Formula & Symmetry & System & Method & Result \\
\hline
C$_6$H$_6$N$_2$O$_2$Te & P$\bar{1}$ & under 0.5 GPa pressure & r²SCAN+D4+SOC & mean atomic volume 11.0 Å³/atom \\
YZnAl & Imm2 & on the lattice of YZnGa & r²SCAN & electronic density of states near the Fermi level (within about 0.2 eV) 0.571 states/eV per atom \\
KVCl6 & F-43m & +2% uniaxial strain along [111] & r²SCAN & calculated direct gap E$_g$,dir 0.971 eV \\
MoSiGe & P3$_2$12 & (11$\bar{2}$0) in-plane biaxial strain of -0.75% & r²SCAN & lattice strain perpendicular to the (11$\bar{2}$0) planes 0.395 % \\